Computed values

We ran DFT (r2SCAN) on Sc4SbAsSe2 in P2/m, no. 10 and found that its colour CIELAB (L*) is 64, its colour CIELAB (a*) is 0.00, its colour CIELAB (b*) is -1 and its colour CIELAB (C*) is 1.

When CaZn2Sn2 in P4/nmm, no. 129 is calculated with DFT (r2SCAN), the colour CIELAB (L*) is 81, the colour CIELAB (a*) is 0.00, the colour CIELAB (b*) is -2 and the colour CIELAB (C*) is 2.

When Yb3Cu6Sn5 in Immm is calculated with DFT (r2SCAN), the colour CIELAB (L*) is 79, the colour CIELAB (a*) is -1, the colour CIELAB (b*) is 4 and the colour CIELAB (C*) is 4.

We ran DFT (r2SCAN) on Zr10CuSn7 in P-31m and found that its colour CIELAB (L*) is 75, its colour CIELAB (a*) is -1, its colour CIELAB (b*) is 3 and its colour CIELAB (C*) is 3.

When BaPdPtIn2 in P4/nmm, no. 129 is calculated with DFT (r2SCAN), the colour CIELAB (L*) is 82, the colour CIELAB (a*) is -2, the colour CIELAB (b*) is 16 and the colour CIELAB (C*) is 17.

We ran DFT (r2SCAN) on TiGeSi in Fdd2, no. 43 and found that its colour CIELAB (L*) is 76, its colour CIELAB (a*) is 1, its colour CIELAB (b*) is 0.00 and its colour CIELAB (C*) is 2.

When zirconium monochloride (ZrCl) in R-3m, no. 166 is calculated with r2SCAN+rVV10, the colour CIELAB (L*) is 66, the colour CIELAB (a*) is -1, the colour CIELAB (b*) is -6 and the colour CIELAB (C*) is 6.

When Sr3Rh4Ge4 in Immm is calculated with DFT (r2SCAN), the colour CIELAB (L*) is 79, the colour CIELAB (a*) is -2, the colour CIELAB (b*) is 6 and the colour CIELAB (C*) is 6.